Calculated properties

At the r²SCAN+rVV10 level, GaS [P6_3/mmc] (structure type β-GaS, tensile axis ∥ [0001], other σ_ij = 0) (remark: the structure may change to another form before the highest stress) shows an interatomic distance for the most elongated Ga–Ga neighbor pair under 10% tensile strain of 2.448 Å and an interatomic distance for the most elongated Ga–Ga neighbor pair under 12.5% tensile strain of 2.446 Å.